Q: What does PET-MAD-S 1.6 (machine-learned potential) give for Y6Ru4ZnCd [P4/mmm, tetragonal] (at 3 GPa)?
A: The mean atomic volume is 20.4 Å³ per atom.

Q: What does DFT (LDA) give for TaW2S2Se4 [P3m1, trigonal] (at 1 GPa)?
A: The calculated band gap is 0.00 eV.

Q: What does DFT-r2SCAN give for PbZn4Te5 [R-3m, rhombohedral] (remark: doubtful)?
A: The density of states within about 0.2 eV of the Fermi energy is 0.242 states/eV per atom.

Task: estimate the rSCAN result for B20 CrGe (remark: doubtful).
Answer: mean atomic volume 13.9 Å³ per atom